| compound | space group | system | theory | result | expt. |
|---|---|---|---|---|---|
| wurtzite BN | - | -2% isotropic strain within the (101̄0) plane | GGA-PBEsol | lattice parameter c 4.121 Å; density ρ 3.629 g/cm3; mean nearest-neighbour distance 1.540 Å; smallest first-neighbour distance of boron 1.540 Å; maximum first-shell bond length around boron 1.557 Å; strain perpendicular to the (101̄0) plane 0.447 % | unstrained BN (wurtzite (B4), P63mc): a = 2.55, c = 4.215 Å (X-ray powder diffraction); unstrained BN (wurtzite, P63mc): density = 3.48 g/cm³ (300 K) |
| AlB2-type ScB₂ | - | +0.8% isotropic strain within the (101̄0) plane | GGA-PBEsol | lattice parameter c 3.511 Å; density ρ 3.697 g/cm3; mean nearest-neighbour distance 2.039 Å; smallest first-neighbour distance of boron 1.801 Å; maximum first-shell bond length around boron 1.815 Å; strain perpendicular to the (101̄0) plane -0.187 % | unstrained ScB2 (P6/mmm): density = 3.65 g/cm³; unstrained ScB2 (hexagonal, P6/mmm): a = 3.146, c = 3.518 Å |
| stishovite (SiO₂) | P4₂/mnm, no. 136 | uniaxially strained by -1% along [100] | GGA-PBEsol | lattice parameter c 2.679 Å; density ρ 4.276 g/cm3; mean nearest-neighbour distance 1.763 Å; smallest first-neighbour distance of silicon 1.763 Å; maximum first-shell bond length around silicon 1.805 Å; mean transverse strain ε_trans 0.283 % | unstrained SiO2 (stishovite (rutile structure), P42/mnm): density = 4.29 g/cm³ (298 K); unstrained SiO2 (stishovite, P42/mnm): a = 4.179, c = 2.665 Å (298 K, X-ray diffraction) |